Calculated properties

The band of the C-O stretch of O bonded to C and two Mo (the higher in wavenumber of 2 such; one mode per cell) at the reacting site after the step CoCp(CO)2 → Co(C5H5)(CO)* + CO* on clean Mo(110) surface (1.1 nm² supercell) was studied in r2SCAN+rVV10 (remark: such values missed their lab check in r2SCAN+rVV10; the product may have lower forms), where its harmonic wavenumber equals 1370 cm-1 and its harmonic wavenumber with D in place of H equals 1370 cm-1. Within DD-r2SCAN, Bi on Si's site next to Pt on Si's site in diamond cubic Si (space group Fd-3m) (in its lowest form at each charge) (remark: the spin is unsure) is found to have a relaxation volume (charge 0) of 14.2 Å³, a slope of the formation energy with tensile biaxial strain in the (001) plane (charge 0, minimum over orientations) of -198 meV/%, a slope of the formation energy with tensile biaxial strain in the (001) plane (charge 0, maximum over orientations) of -47 meV/%, a slope of the formation energy with tensile strain under uniaxial stress along [110] (charge 0, minimum over orientations) of -155 meV/% and a slope of the formation energy with tensile strain under uniaxial stress along [110] (charge 0, maximum over orientations) of 11 meV/%. A Ga atom (bonded to 4 O; 2.92 Å from the defect) at interstitial H (charge -1; as H on metal; nearest metals In at 1.8 Å, In at 2.0 Å, Ga at 2.9 Å, In at 3.1 Å and In at 3.3 Å) in amorphous In-Ga oxide (In:Ga = 3:1) was studied in r²SCAN (remark: not checked against measurements; a learned potential made the glass; usually not the lowest form at this charge; without the cell's charged background, about 0.2 eV higher per unit of positive charge; with the core hole its sign may differ), where its initial-state Ga 1s binding-energy shift (relative to its element's mean in the defect-free film) equals -0.35 eV and its initial-state Ga 1s binding-energy shift (relative to the same atom without the defect) equals -0.27 eV. Within binary-encounter-Bethe (BEB) theory on G0W0 levels//ωB97X-D3(BJ), gaseous CdCl2 (name: cadmium dichloride) (remark: this method missed its lab check) is found to have a peak total electron-impact ionization cross section of 11.1 Å². Within RPBE ΔSCF on r2SCAN+rVV10 geometries, an O atom (in O3Ru; bonded to Ru) of the adsorbed product of the step RuO4 → RuO3* + O* on clean Ir(111) surface (adsorbate coverage of 0.98 per nm²) (remark: not checked against measurements; the product may have lower forms) is found to have a core-level O 1s binding-energy shift (relative to O bonded to Ru in gaseous RuO4, after adding the adsorbate-free surface's work function) of -4.40 eV. Within RPBE on r2SCAN geometries, interstitial iridium (Irᵢ) diffusion in tetragonal Ta₄N₅ (space group I4/m) (remark: not checked against measurements) is found to have a migration barrier (along [001]) of 4.12 eV, a upper bound on the migration barrier (in all three dimensions) of 4.19 eV and a solution energy at the highest saddle (against bulk Ir) of 8.56 eV. Sc+Mo co-substituted HfO₂ with the tetragonal P42/nmc structure (cation-site fractions: 6.25% Sc, 3.12% Mo) (σ = 0, single SQS configuration, Hf₂₉Sc₂MoO₆₄) was studied in r2SCAN+rVV10 (remark: not checked against measurements), where its Hill bulk modulus equals 195 GPa and its Hill shear modulus equals 52 GPa. Interstitial N in InGaZnO4 (space group P2/m) (Ga and Zn ordered in rows, charge 0, spin 1/2, about Cs symmetry, nucleus: O with 1 N at 1.34 Å and 2 In at 2.15 Å, 1.34 Å from the atom with the most spin) was studied in HSE, where its isotropic ¹⁷O hyperfine coupling a equals -17.5 MHz, its axial ¹⁷O hyperfine coupling b (A∥ = a + 2b) equals -34.6 MHz, its net spin on the atom (in its Voronoi cell) equals 0.185 electrons, its net s spin on the atom (in its PAW sphere) equals 0.003 electrons and its net p spin on the atom (in its PAW sphere) equals 0.147 electrons. Within r²SCAN, TaAl3 (space group I4/mmm) (D022 structure, under a constant hydrostatic tension of 2 GPa, in tension along [100], other stresses relaxed, stress and strain counted from the hydrostatic state) (remark: past the first instability in r2SCAN) is found to have a strain enthalpy (at 13.8% tensile strain) of 170.7 meV/atom, a strain enthalpy (at 15% tensile strain) of 197.1 meV/atom, a strain enthalpy (at 15.6% tensile strain) of 210.0 meV/atom, a strain enthalpy (at 16.2% tensile strain) of 222.3 meV/atom and a strain enthalpy (at 17.5% tensile strain) of 210.9 meV/atom. Within ωB97X-D3(BJ), the gas-phase ligand exchange TaH2Cl3 + SiH4 → TaH3Cl2 + SiH3Cl is found to have a Ta-H distance (new bond in the first product) of 1.73 Å, a Ta-H Mayer bond order (new bond in the first product) of 0.95, a Hirshfeld charge on the Ta in the first product of 0.52 e, a Si-Cl distance (new bond in the second product) of 2.05 Å, a Si-Cl Mayer bond order (new bond in the second product) of 1.13 and a Hirshfeld charge on the Si in the second product of 0.34 e. Within r²SCAN, interstitial hydrogen in amorphous indium tungsten oxide (In:W = 5:1) (defect charge -1, H bridging two In at 1.78 and 2.16 Å, H to nearest O 2.68 Å) (remark: a learned potential made the glass; this method's wavenumbers just missed their lab check) is found to have a highest harmonic wavenumber of H of 1581 cm-1 and a Bader charge of H of -0.42 e. Within transition-state theory with Eckart tunneling on ωB97M-V//ωB97X-D3(BJ), the oxo-transfer reaction Pt(CH₂CHCH₂)₂ + N₂O → PtO(CH₂CHCH₂)₂ + N₂ in the gas phase (remark: this method missed its lab check on rates; a far lower saddle may exist) is found to have a log10 of the reaction probability per collision (100 °C, high-pressure limit) of -30.5, a log10 of the reaction probability per collision (200 °C, high-pressure limit) of -24.6, a log10 of the reaction probability per collision (300 °C, high-pressure limit) of -20.8 and a log10 of the reaction probability per collision (400 °C, high-pressure limit) of -18.1. The reaction N-H* + ZrCp(NMe2)3 → N-Zr(NMe2)3* + CpH (first ligand exchange) on (0001) surface of β-Si₃N₄ covered with NH₂ (6.0 nm⁻²) and NH (6.0 nm⁻²) (1.50 nm² surface cell) was studied in transition-state theory on HSE06-D3(BJ)//r2SCAN+rVV10 (remark: r2SCAN+rVV10 missed its lab check on barriers; a higher saddle may lie on the way), where its log10 of the rate constant of crossing the barrier in s⁻¹ (from the adsorbed state, 100 °C) equals -12.7, its log10 of the rate constant of crossing the barrier in s⁻¹ (from the adsorbed state, 200 °C) equals -7.2, its log10 of the rate constant of crossing the barrier in s⁻¹ (from the adsorbed state, 300 °C) equals -3.7 and its log10 of the rate constant of crossing the barrier in s⁻¹ (from the adsorbed state, 400 °C) equals -1.2. Within r²SCAN, S diffusion along the Σ9 (114)[11̄0] STGB in fcc Cu (remark: this method missed its lab check) is found to have a segregation energy from its most stable site in bulk Cu (negative if bound) of -0.51 eV. An In atom (bonded to 6 O; 3.69 Å from the defect) at an O vacancy with one H 3.7 Å away (charge -1; as H on metal; the missing O was bonded to 1 In, 1 Ga and 2 Zn; the metals nearest to the vacant site are Zn at 1.6 Å, In at 2.0 Å, In at 2.2 Å, Zn at 2.3 Å and Ga at 3.0 Å) in amorphous In-Ga-Zn-O (In:Ga:Zn = 4:2:3) was studied in r²SCAN (remark: not checked against measurements; a learned potential made the glass; it may ionize in a larger cell; metals trap two of the electrons, and in HSE06 such forms are almost never as stable as charge +1; without the cell's charged background, about 0.2 eV higher per unit of positive charge; with the core hole its sign may differ), where its initial-state In 1s binding-energy shift (relative to its element's mean in the defect-free film) equals -0.18 eV and its initial-state In 1s binding-energy shift (relative to the same atom without the defect) equals 0.06 eV. Within r²SCAN, interstitial magnesium in cubic diamond (carbon) (charge state -2) is found to have a distance from Mg to C (the nearest C) of 1.81 Å, a stretching force constant between Mg and C (the nearest C) of 24.3 eV/Å², a distance from Mg to C (the 2nd nearest C) of 1.83 Å, a stretching force constant between Mg and C (the 2nd nearest C) of 23.5 eV/Å², a distance from Mg to C (the 3rd nearest C) of 1.86 Å and a stretching force constant between Mg and C (the 3rd nearest C) of 20.8 eV/Å². Y on Zr's site next to Y on Zr's site in monoclinic ZrO2 (space group P21/c) (charge -1, spin 1/2, about C1 symmetry, nucleus: Zr with 7 O at 2.06 to 2.24 Å, 2.12 Å from the atom with the most spin) was studied in DD-PBE0 on HSE06 geometries (remark: this charge is never the stable one), where its quadrupole coupling eQVzz/h of ⁹¹Zr equals -14.0 MHz and its net spin on the atom (in its Voronoi cell) equals -0.017 electrons. Within r2SCAN+rVV10, the etch step *AlBr + *O + HBr(g) → *AlBr-Br + *O-H (HBr splitting its H-Br bond; once the site has reacted with 1 HBr) on bare α-Al2O3(0001) (1.37 nm² cell) (remark: not checked against measurements) is found to have an adsorption energy before reaction (negative if bound) of -1.00 eV. Within r2SCAN ΔSCF on r2SCAN+rVV10 geometries, a surface Ge atom (bonded to 3 Ge, and to Zr of the adsorbate; 0.2 Å above the adsorbate-free surface's top heavy atom) beside the adsorbed product of the step Ge-H* + Zr(NMe2)4 → Ge-Zr(NMe2)3* + HNMe2 on Ge(100)-(2×1):H with H–Ge–Ge–H dimers (adsorbate coverage of 0.78 per nm²) (remark: its lab check passed, but had no case like this; a 3p hole stands in for the 3d one; the product may have lower forms) is found to have a core-level Ge 3d5/2 binding energy (from the vacuum level of the adsorbate-free surface, calibrated to one measured line) of 33.28 eV, a core-level Ge 3d5/2 binding-energy shift (relative to the substrate's own line) of -0.38 eV, an initial-state part of the Ge 3d5/2 shift (relative to the substrate's own line) of -0.42 eV and a final-state (screening) part of the Ge 3d5/2 shift (relative to the substrate's own line) of 0.04 eV. HF₂⁻ attack on a Ge(OGeH₃)(OH)₂-OGeH₃ cluster representing GeO₂ with Ge–O bond rupture in aqueous medium (3 added explicit waters, c(etchant) = 1 mol/L, along the associative path) was studied in ωB97M-V/SMD//B3LYP-D4 (remark: this method missed its lab check), where its Gibbs energy of the reactant complex relative to the separated reactants (25 °C) equals 21.6 kJ/mol, its Gibbs energy of the first transition state relative to the separated reactants (Ge-F forms, 25 °C) equals 29.9 kJ/mol, its Gibbs energy of the first intermediate relative to the separated reactants (adduct, 25 °C) equals 9.2 kJ/mol, its Gibbs energy of the second transition state relative to the separated reactants (H transfer, 25 °C) equals 26.6 kJ/mol, its Gibbs energy of the second intermediate relative to the separated reactants (adduct, 25 °C) equals 13.2 kJ/mol and its Gibbs energy of the third transition state relative to the separated reactants (Ge-O breaks, 25 °C) equals 29.8 kJ/mol. Within rev-vdW-DF2 on r2SCAN+rVV10 geometries, one N2 molecule in amorphous phase of Zr₂Al₂O₇ (remark: not checked against measurements; a learned potential made the glass; for the intact gas, which may also react with the glass) is found to have a solution energy at the lowest site (from the free gas, negative if bound, median over 5 cells) of 1.14 eV. Within r2SCAN+rVV10, lone Sc adatom on a suspended h-BN sheet, one layer thick, with a tetravacancy of one N and its three neighbours, its 6 edge atoms each saturated with one H (remark: not checked against measurements; a lower state that displaces an atom of the sheet isn't counted) is found to have a barrier to pass through the sheet from its deepest site of 0.83 eV. An O atom (neighbours Ga at 1.88 Å (which has 4 O), Ga at 1.91 Å (4 O), Zn at 1.91 Å (3 O); 2.35 Å from the defect) at an O vacancy (charge +2; the missing O was bonded to 1 Ga and 3 Zn; nearest metals Ga at 2.1 Å, Zn at 2.2 Å, Zn at 2.3 Å, Zn at 2.4 Å and Zn at 3.7 Å) in amorphous gallium zinc oxide with an atomic Ga:Zn ratio of 1:1 was studied in HSE06 ΔSCF on r2SCAN geometries (remark: not checked against measurements; a learned potential made the glass; without the cell's charged background, about 0.2 eV higher per unit of positive charge), where its core-level O 1s binding-energy shift (relative to its element's mean in the defect-free film) equals 0.83 eV. Within ωB97M-V/SMD//B3LYP-D4 with no outer waters, [CrI(H₂O)₅]²⁺ in aqueous solution (oct., spin mult. 4) is found to have an intrinsic atomic orbital charge on Cr of 1.47 e, an intrinsic atomic orbital charge on the I ligand of -0.50 e, a mean intrinsic atomic orbital charge per water ligand of 0.21 e, an intrinsic atomic orbital charge on the most positive H of 0.455 e and a spin population on Cr of 3.02.